PET-OMat-S (machine-learned potential) gives the magnesium cobalt oxide MgCoO2 [R-3m] a shear modulus (Hill average) of 102.3 GPa, a Young's modulus (Hill average) of 248.5 GPa, an elastic constant C11 of 289.6 GPa, an elastic constant C12 of 78.11 GPa, an elastic constant C13 of 66.51 GPa and an elastic constant C33 of 301.0 GPa.

EAM (force field) predicts that the Co-Ni-Pd compound CoNi2Pd [I-4m2] has a shear modulus (Hill average) of 56.91 GPa, a Young's modulus (Hill average) of 152.7 GPa, an elastic constant C11 of 198.2 GPa, an elastic constant C12 of 143.0 GPa, an elastic constant C13 of 138.9 GPa and an elastic constant C33 of 205.2 GPa.

PET-MAD-S 1.6 (machine-learned potential) predicts that CuPt-ordered In2AsSb [R3m] has a shear modulus (Hill average) of 21.45 GPa, a Young's modulus (Hill average) of 56.07 GPa, an elastic constant C11 of 80.40 GPa, an elastic constant C12 of 33.08 GPa, an elastic constant C13 of 29.96 GPa and an elastic constant C33 of 89.19 GPa.

PET-OMat-S (machine-learned potential) predicts that the Mg-Cu-Sn compound MgCuSn [F-43m] has a shear modulus (Hill average) of 29.88 GPa, a Young's modulus (Hill average) of 78.27 GPa, an elastic constant C11 of 106.1 GPa, an elastic constant C12 of 49.82 GPa, an elastic constant C44 of 31.11 GPa and a Poisson's ratio (Hill average) of 0.310.

PET-MAD-S 1.6 (machine-learned potential) gives the yttrium indium gallium oxide YIn2GaO6 [R3] (in the unit cell of BiIn2GaO6) a shear modulus (Hill average) of 64.06 GPa, a Young's modulus (Hill average) of 167.9 GPa, an elastic constant C11 of 271.0 GPa, an elastic constant C12 of 132.6 GPa, an elastic constant C13 of 87.63 GPa and an elastic constant C33 of 201.4 GPa.

PET-OMat-S (machine-learned potential) gives Nb3Hf3CN5 [P3m1] a shear modulus (Hill average) of 133.0 GPa, a Young's modulus (Hill average) of 341.4 GPa, an elastic constant C11 of 433.1 GPa, an elastic constant C12 of 161.2 GPa, an elastic constant C13 of 196.2 GPa and an elastic constant C33 of 387.2 GPa.

PET-OMat-S (machine-learned potential) gives the tungsten tin sulfide WSnS4 [Imma] a shear modulus (Hill average) of 23.24 GPa, a Young's modulus (Hill average) of 56.24 GPa, a Poisson's ratio (Hill average) of 0.210, a longitudinal speed of sound in a polycrystal of 3.549 km/s, a transverse speed of sound in a polycrystal of 2.150 km/s and an elastic Debye temperature of 246.2 K.

PET-OMat-S (machine-learned potential) predicts that the niobium vanadium nitride NbVN2 [P-6] has a shear modulus (Hill average) of 220.6 GPa, a Young's modulus (Hill average) of 538.3 GPa, an elastic constant C11 of 597.5 GPa, an elastic constant C12 of 165.1 GPa, an elastic constant C13 of 149.8 GPa and an elastic constant C33 of 779.0 GPa.

GFN1-xTB (tight binding) predicts that Al2PAs [P-4m2] has a shear modulus (Hill average) of 33.45 GPa, a Young's modulus (Hill average) of 86.39 GPa, an elastic constant C11 of 122.2 GPa, an elastic constant C12 of 31.48 GPa, an elastic constant C13 of 54.08 GPa and an elastic constant C33 of 97.66 GPa.

PBEsol predicts that CuPt-ordered GaInAs2 [R3m] has a shear modulus (Hill average) of 32.25 GPa, a Young's modulus (Hill average) of 82.14 GPa, an energy relative to the P3m1 structure of -10.52 meV/atom, a Poisson's ratio (Hill average) of 0.274, a Vickers hardness (empirical estimate) of 4.870 GPa and a longitudinal speed of sound in a polycrystal of 4.352 km/s.

MACE-MPA-0 (machine-learned potential) gives the Co-Ni-Al compound Co2NiAl [P-6m2] a shear modulus (Hill average) of 79.82 GPa, a Young's modulus (Hill average) of 207.8 GPa, an elastic constant C11 of 270.4 GPa, an elastic constant C12 of 126.9 GPa, an elastic constant C13 of 106.2 GPa and an elastic constant C33 of 357.8 GPa.

Experiment gives Sn (Fd-3m) a C11 of 69 GPa (semiconducting form), a C12 of 29 GPa (diamond) and a C44 of 36 GPa (gray tin (α), single crystal). Experiment gives Sn (I41/amd) a Poisson's ratio of 0.34 (polycrystal, rolled). Experiment gives Sn (β, I41/amd) a shear modulus of 18 GPa and a Young's modulus of 49.9 GPa (293 K). PBE predicts that alpha-Sn [Fd-3m] has a shear modulus (Hill average) of 20.62 GPa, a Young's modulus (Hill average) of 51.93 GPa, an elastic constant C11 of 55.18 GPa, an elastic constant C12 of 26.36 GPa, an elastic constant C44 of 26.21 GPa and a Poisson's ratio (Hill average) of 0.259.

PET-MAD-S 1.6 (machine-learned potential) gives HfZrVN3 [P-3m1] (P-3m1 order with 33% unlike pairs) a shear modulus (Hill average) of 137.2 GPa, a Young's modulus (Hill average) of 344.5 GPa, a highest zone-centre vibration of the computed cell of 594.9 cm⁻¹, an energy relative to the P3m1 order of 0.714 meV/atom, a Poisson's ratio (Hill average) of 0.255 and a longitudinal speed of sound in a polycrystal of 6.715 km/s.

MACE-MPA-0 (machine-learned potential) predicts that the Ti-V compound TiV [I41/amd] has a shear modulus (Hill average) of 16.43 GPa, a Young's modulus (Hill average) of 46.76 GPa, an elastic constant C11 of 135.2 GPa, an elastic constant C12 of 89.58 GPa, an elastic constant C13 of 82.17 GPa and an elastic constant C33 of 133.1 GPa.

PET-OMAD-S (machine-learned potential) gives MgSnSSe [R3m] a shear modulus (Hill average) of 30.71 GPa, a Young's modulus (Hill average) of 78.95 GPa, an elastic constant C11 of 96.53 GPa, an elastic constant C12 of 39.85 GPa, an elastic constant C13 of 45.57 GPa and an elastic constant C33 of 96.53 GPa.

PET-OMAD-S (machine-learned potential) predicts that zinc germanium nitride [R3m] has a shear modulus (Hill average) of 77.89 GPa, a Young's modulus (Hill average) of 200.8 GPa, an elastic constant C11 of 282.1 GPa, an elastic constant C12 of 111.5 GPa, an elastic constant C13 of 82.38 GPa and an elastic constant C33 of 308.2 GPa.